| Formula | Theory | Remark | Result | observed |
|---|---|---|---|---|
| cubic NdTe(100)/orthorhombic AlTaO4(001) | r²SCAN+rVV10 | this method failed a lab check: work of separation | work of separation 1.02 J/m² | - |
| Al(111)–SiC(10−10) (4H type) interface | r²SCAN+rVV10 | this method failed its lab check | work of separation 2.66 J/m²; work of adhesion (at most twice the metal's surface energy) 2.06 J/m²; contact angle 0 degrees | Al on SiC: work of adhesion 1.45 J/m² (1373 K, liquid metal) |
| Al(111) on ZnO(10−10) (wurtzite structure) | r²SCAN+rVV10 | this method failed its lab check | work of separation 1.58 J/m²; work of adhesion (at most twice the metal's surface energy) 1.58 J/m²; contact angle 58 degrees | - |
| Fd-3m ZnRh2O4(110) on Pbca ZnSb(010) | r²SCAN+rVV10 | - | work of separation 2.28 J/m²; shortest distance across 1.98 Å; interface dipole 0.25 eV | - |
| cubic NdPt2(111)/cubic ScPt3(111) | r²SCAN+rVV10 | - | work of separation 3.73 J/m²; shortest distance across 2.70 Å; contact potential -1.00 eV | - |
| hexagonal CrSb(10-11)/cubic ZrN(100) | r²SCAN+rVV10 | - | work of separation 1.97 J/m²; shortest distance across 2.00 Å; contact potential 1.48 eV | - |
| Fm-3m Al(111) on F-43m BAs(110) | r²SCAN+rVV10 | this method failed a lab check: work of separation | work of separation 1.29 J/m² | - |
| monoclinic Ba3P14(10-1)/hexagonal BaAgSb(10-12) | r²SCAN+rVV10 | - | work of separation 0.51 J/m²; shortest distance across 2.52 Å; interface dipole -0.30 eV | - |
| tetragonal Cu2WS4(001)/orthorhombic NdScO3(100) | r²SCAN+rVV10 | - | work of separation 0.38 J/m²; shortest distance across 2.87 Å; interface dipole -0.13 eV | - |
| cubic Pt(100)/orthorhombic RuP2(101) | r²SCAN+rVV10 | this method failed a lab check: work of separation | work of separation 3.77 J/m² | - |
| P6/mmm NbB2(0001) on R-3m LiRhO2(0001) | r²SCAN+rVV10 | this method failed a lab check: work of separation | work of separation 1.49 J/m² | - |
| Fm-3m SrO(100) on P-3m1 Mg3Nb6O11(11-20) | r²SCAN+rVV10 | - | work of separation 1.56 J/m²; shortest distance across 2.03 Å; interface dipole -2.08 eV | - |
| orthorhombic LaRh(010)/cubic NaH(100) | r²SCAN+rVV10 | this method failed a lab check: work of separation | work of separation 0.38 J/m² | - |
| Pmc21 AlInN2(010) [wurtzite (10-10)] on C2/m Ga2O3(100) | r²SCAN+rVV10 | - | work of separation 1.58 J/m²; shortest distance across 1.97 Å; interface dipole -0.26 eV | - |
| tetragonal BaSe3(001)/cubic LaAlO3(100) | r²SCAN+rVV10 | - | work of separation 1.17 J/m²; shortest distance across 2.62 Å; interface dipole 2.97 eV | - |
| orthorhombic NiFe2O4(011) [spinel (111)]/hexagonal Al5C3N(0001) | r²SCAN+rVV10 | - | work of separation 1.95 J/m²; shortest distance across 1.81 Å; interface dipole 1.85 eV | - |